crystal, symmetry, case, theory, remark, phonon frequency at 50% cumulative lattice thermal conductivity [THz], phonon mean free path ℓ at which the normalised accumulated κ is 50% [nm]
cubic diamond (C), -, "Sb_C, RTA solution at 300 K, charge-neutral centers with 1 unpaired electron, N_def = 1×10^20 cm^-3", HSE06 (partly with r2SCAN force constants) + T-matrix and Boltzmann transport, "the same calculation in r2SCAN missed its lab check; leaves out scattering by the defect's spin or reorientation; rough, as its electronic state depends on the k-points; the force constants are rough", 11, 120
3C-SiC, #216, "Ru_C, BTE-RTA at 300 K, neutral defect density of 1e20 cm^-3", r2SCAN + T-matrix and Boltzmann transport, this method missed its lab check; may not be converged in the phonon mesh, 3.7, 360
rhombohedral GaInZnO₄, #160, "Ta_In, ordered cell, defect charge +2, defect density 1e20 cm⁻³, relaxation time approximation at 300 K, scattering by free carriers not included", PBEsol (partly with r2SCAN force constants) + T-matrix and Boltzmann transport, "the same calculation in r2SCAN missed its lab check on dopants that give free carriers; the defect's scattering is probably a little low; the real, disordered material conducts heat much less well", 1.3, 260
diamond cubic Si, -, "Bi_Si, q = +1, defect density 1×10²⁰ cm⁻³, RTA at 300 K, without phonon-carrier scattering", HSE06 (partly with r2SCAN force constants) + T-matrix and Boltzmann transport, "the same calculation in r2SCAN missed its lab check on dopants that give free carriers; from a small supercell, whose images affect the defect strongly", 3.7, 77
corundum-type Ga₂O₃, -, "C_Ga, q = +1, C relaxed off-site, no electron–phonon scattering, defect density 1e20 cm⁻³, T = 300 K, relaxation time approximation", PBEsol (partly with r2SCAN force constants) + T-matrix and Boltzmann transport, the same calculation in r2SCAN missed its lab check on dopants that give free carriers; the defect's scattering is probably a little low, 2.3, 57
wurtzite AlN, -, "K_Al, q = -2, defect density 1×10²⁰ cm⁻³, RTA at 300 K, without phonon-carrier scattering", HSE06 (partly with r2SCAN force constants) + T-matrix and Boltzmann transport, the same calculation in r2SCAN missed its lab check on dopants that give free carriers; the defect's scattering is probably a little low, 3.3, 130